r²SCAN+rVV10 predicts that a neutral Ge vacancy (4-fold site) in Fe2Ge3 [P-4c2] (40-atom cell, Ge-rich) (remark: doubtful: it includes the strain energy of another functional's geometry) has a formation enthalpy of 0.69 eV.
r²SCAN predicts that a neutral K-on-Au antisite in RbKAuP [Amm2] (32-atom cell, from the pure elements) has a formation enthalpy of 1.89 eV.
HSE06 gives a neutral As vacancy (site 1 of 3) in GaAl5P3As3 [Pmm2] (24-atom cell, from the pure elements) (remark: doubtful: it includes the strain energy of another functional's geometry) a formation enthalpy of 4.38 eV.
PET-MAD-S 1.6 (machine-learned potential) gives a neutral vacancy on the Pd sublattice in monoclinic BaPdSb2 [#11] (pure-element reservoirs, 32-atom supercell) a formation enthalpy of 1.30 eV.
r²SCAN predicts that a neutral vacancy on the Cd sublattice (site 3 of 3) in monoclinic Cd5S3Se2 [#5] (pure-element reservoirs, 30-atom supercell) has a formation enthalpy of 4.38 eV.
SOGGA11 predicts that a neutral vacancy on the Pd sublattice (site 1 of 4) in triclinic Pt2Pd8Sn [#2] (pure-element reservoirs, 33-atom supercell) (remark: doubtful: it includes the strain energy of another functional's geometry) has a formation enthalpy of 0.98 eV.
r²SCAN+D3(BJ)-ATM gives a neutral vacancy on the Ga sublattice in monoclinic ScGaN2 [#12] (pure-element reservoirs, 32-atom supercell) a formation enthalpy of 5.70 eV.
PBEsol gives a neutral vacancy on the Sn sublattice (site 2 of 2) in tetragonal ScPt12Sn3 [#123] (pure-element reservoirs, 32-atom supercell) a formation enthalpy of 2.76 eV.
r²SCAN gives neutral antisite Sn on the I sublattice (4-fold site) in monoclinic HgTl2SnI4 [#12] (pure-element reservoirs, 24-atom supercell) (remark: doubtful) a formation enthalpy of 3.35 eV.
HSE06 gives a neutral B interstitial in monoclinic La2Pd2Au3 [#12] (pure-element reservoirs, 28-atom supercell) (remark: doubtful: it includes the strain energy of another functional's geometry) a formation enthalpy of 1.70 eV.
WC gives a neutral Al vacancy in TaRh2Al [I4/mmm] (32-atom cell, from the pure elements) (remark: doubtful: it includes the strain energy of another functional's geometry) a formation enthalpy of 2.61 eV.
OFR2 gives a neutral Se-on-Pb antisite (site 4 of 4) in Pb8S5Se3 [P-1] (32-atom cell, from the pure elements) (remark: doubtful: it includes the strain energy of another functional's geometry) a formation enthalpy of 2.39 eV.
PET-OMat-S (machine-learned potential) predicts that a neutral As interstitial in tetragonal USAs [#129] (pure-element reservoirs, 24-atom supercell) has a formation enthalpy of 3.25 eV.
PET-OMat-S (machine-learned potential) predicts that a neutral As vacancy (4-fold site) in LaCoAs2 [I4/mmm] (32-atom cell, from the pure elements) has a formation enthalpy of 3.55 eV.
r²SCAN predicts that a neutral vacancy on the Cu sublattice in tetragonal Ti2PtCu [#123] (pure-element reservoirs, 32-atom supercell) has a formation enthalpy of 1.62 eV.
PBEsol gives a neutral O interstitial in tetragonal V8Ni [#139] (27-atom simulation cell, V-rich chemical potentials) a formation enthalpy of -3.58 eV.
MS-PBEl predicts that a neutral vacancy on the Mg sublattice in cubic Mg2ZrO4 [#227] (pure-element reservoirs, 28-atom supercell) (remark: doubtful: it includes the strain energy of another functional's geometry) has a formation enthalpy of 8.91 eV.
r²SCAN+D3(BJ) predicts that a neutral H interstitial in orthorhombic Ti2WMoS8 [#44] (pure-element reservoirs, 24-atom supercell) has a formation enthalpy of 0.05 eV.
PBEsol gives a neutral Ti interstitial in tetragonal Ti2Ge [#129] (24-atom simulation cell, Ti-rich chemical potentials) a formation enthalpy of 3.23 eV.
HSE06+D3(BJ) gives a neutral vacancy on the Se sublattice (site 1 of 6) in trigonal TaSn3S2Se6 [#156] (pure-element reservoirs, 48-atom supercell) (remark: doubtful: it includes the strain energy of another functional's geometry) a formation enthalpy of 1.85 eV.
PBEsol gives a neutral vacancy on the Te sublattice (site 1 of 2) in monoclinic Mg3Cd3S4Te2 [#6] (pure-element reservoirs, 48-atom supercell) a formation enthalpy of 1.96 eV.
PBEsol gives a neutral vacancy on the Co sublattice (next to 5 Ag, 2 Co and 5 Cu) in monoclinic Co2Ag3Cu2 [#8] (pure-element reservoirs, 35-atom supercell) a formation enthalpy of 0.07 eV.
r²SCAN predicts that a neutral vacancy on the Sb sublattice in orthorhombic Al4As3Sb [#24] (pure-element reservoirs, 32-atom supercell) has a formation enthalpy of 3.73 eV.
r²SCAN+D4 gives a neutral vacancy on the F sublattice in cubic CuF3 [#204] (32-atom simulation cell, F-rich chemical potentials) a formation enthalpy of 1.60 eV.
MACE-MPA-0 (machine-learned potential) gives a neutral vacancy on the Sc sublattice in hexagonal ScZnIn [#186] (pure-element reservoirs, 36-atom supercell) a formation enthalpy of 1.91 eV.
PBEsol predicts that a neutral vacancy on the Ir sublattice in monoclinic IrAsTe [#14] (pure-element reservoirs, 24-atom supercell) has a formation enthalpy of 3.07 eV.
r²SCAN+SOC gives a neutral vacancy on the Nb sublattice (next to 4 C and 2 N) in tetragonal Ti2Nb2CN3 [#99] (pure-element reservoirs, 32-atom supercell) a formation enthalpy of 3.26 eV.
MACE-MPA-0+D3(BJ) (machine-learned potential) predicts that a neutral vacancy on the Pd sublattice in cubic YAgPd6O8 [#200] (pure-element reservoirs, 32-atom supercell) has a formation enthalpy of 1.46 eV.
r²SCAN gives a neutral Cs interstitial in CsSrF3 [P4/mbm] (30-atom cell, from the pure elements) a formation enthalpy of 4.32 eV.
TM gives a neutral B interstitial in tetragonal IrIn5 [#140] (24-atom simulation cell, Ir-rich chemical potentials) (remark: doubtful: it includes the strain energy of another functional's geometry) a formation enthalpy of 1.74 eV.
PET-OMat-S (machine-learned potential) predicts that a neutral W-on-Ta antisite (site 2 of 3) in Ta5W3 [P4/mmm] (32-atom cell, Ta-rich) has a formation enthalpy of 0.11 eV.
r²SCAN predicts that a neutral V-on-Ta antisite (site 1 of 2) in Ta2NbV2N5 [P3m1] (40-atom cell, from the pure elements) has a formation enthalpy of 0.01 eV.